Calculated properties

C8H6F8N4O8 (P21/c, no. 14) | r²SCAN+rVV10 | number of 2p electrons per nitrogen atom in filled states 2.7 | N 2p-band center vs. VBM (occupied states) -5.85 eV | number of 2p electrons per fluorine atom in filled states 5.2 | F 2p-band center vs. VBM (occupied states) -5.10 eV
CrFeCoGe (Imm2) | DFT-r2SCAN | number of 4s electrons per germanium atom in filled states 1.4 | Ge 4s-band center vs. E_F (occupied states) -10.13 eV | number of 4p electrons per germanium atom in filled states 3.2 | Ge 4p-band center vs. E_F (occupied states) -4.67 eV
Pt12Zn3Ge (P4/mmm, no. 123) | DFT-r2SCAN | number of 5d electrons per platinum atom in filled states 9.0 | Pt 5d-band center vs. E_F (occupied states) -3.38 eV | number of 3d electrons per zinc atom in filled states 10 | Zn 3d-band center vs. E_F (occupied states) -7.07 eV | number of 4s electrons per germanium atom in filled states 1.6 | Ge 4s-band center vs. E_F (occupied states) -8.57 eV
RbBaMoF6 (P-31c) | r²SCAN+U | number of 4p electrons per rubidium atom in filled states 6.0 | Rb 4p-band center vs. VBM (occupied states) -9.46 eV | number of 5p electrons per barium atom in filled states 5.9 | Ba 5p-band center vs. VBM (occupied states) -11.64 eV | number of 4d electrons per molybdenum atom in filled states 3.9 | Mo 4d-band center vs. VBM (occupied states) -2.39 eV
La2RhCuGe2 (P-6m2, no. 187) | DFT-r2SCAN | number of 3d electrons per copper atom in filled states 9.7 | Cu 3d-band center vs. E_F (occupied states) -3.03 eV | number of 4s electrons per germanium atom in filled states 1.4 | Ge 4s-band center vs. E_F (occupied states) -8.49 eV | number of 4p electrons per germanium atom in filled states 3.1 | Ge 4p-band center vs. E_F (occupied states) -2.25 eV
C20H16CoN6O10 (P-1, no. 2) | r²SCAN+rVV10 | number of 3d electrons per cobalt atom in filled states 7.2 | Co 3d-band center vs. VBM (occupied states) -1.75 eV | number of 2p electrons per carbon atom in filled states 2.4 | C 2p-band center vs. VBM (occupied states) -6.15 eV | number of 2p electrons per oxygen atom in filled states 4.7 | O 2p-band center vs. VBM (occupied states) -4.78 eV
Cs2LiCr(CN)6 (P21/c) | DFT-r2SCAN | number of 5p electrons per cesium atom in filled states 6.0 | Cs 5p-band center vs. VBM (occupied states) -6.58 eV | number of 3d electrons per chromium atom in filled states 4.6 | Cr 3d-band center vs. VBM (occupied states) -1.58 eV | number of 2p electrons per carbon atom in filled states 2.5 | C 2p-band center vs. VBM (occupied states) -2.62 eV
Rb4SiTe4 (P42/nmc) | r²SCAN+rVV10 | number of 4p electrons per rubidium atom in filled states 6.0 | Rb 4p-band center vs. VBM (occupied states) -10.89 eV | number of 3p electrons per silicon atom in filled states 2.5 | number of 5s electrons per tellurium atom in filled states 1.8 | Te 5s-band center vs. VBM (occupied states) -9.81 eV | number of 5p electrons per tellurium atom in filled states 4.9
Rb2PbZnI6 (R3) | r²SCAN+rVV10 | number of 4p electrons per rubidium atom in filled states 6.0 | Rb 4p-band center vs. VBM (occupied states) -10.18 eV | number of 6s electrons per lead atom in filled states 2.0 | Pb 6s-band center vs. VBM (occupied states) -6.65 eV | number of 6p electrons per lead atom in filled states 1.7 | number of 3d electrons per zinc atom in filled states 10
MnGe13Si17P (Pm, no. 6) | DFT-r2SCAN | number of 3d electrons per manganese atom in filled states 5.5 | Mn 3d-band center vs. VBM (occupied states) -2.82 eV | number of 4s electrons per germanium atom in filled states 1.3 | Ge 4s-band center vs. VBM (occupied states) -9.31 eV | number of 4p electrons per germanium atom in filled states 2.7 | Ge 4p-band center vs. VBM (occupied states) -3.69 eV
Ba3MgSn2O9 (P-3m1) | DFT-r2SCAN | number of 5p electrons per barium atom in filled states 5.9 | Ba 5p-band center vs. E_F (occupied states) -10.25 eV | number of 5s electrons per tin atom in filled states 0.6 | Sn 5s-band center vs. E_F (occupied states) -6.28 eV | number of 5p electrons per tin atom in filled states 0.9 | Sn 5p-band center vs. E_F (occupied states) -3.59 eV
KMgCl2F (P4/mmm) | DFT-r2SCAN | number of 3p electrons per potassium atom in filled states 6.0 | K 3p-band center vs. VBM (occupied states) -11.05 eV | number of 3p electrons per chlorine atom in filled states 5.8 | Cl 3p-band center vs. VBM (occupied states) -1.07 eV | number of 2p electrons per fluorine atom in filled states 5.9 | F 2p-band center vs. VBM (occupied states) -2.59 eV